1. gaseous FeCpCl(CO)2⁻, doublet, anion of: dicarbonylchloro(cyclopentadienyl)iron: ωB97X-D3(BJ) ∠Cl–Fe–Cp 115 °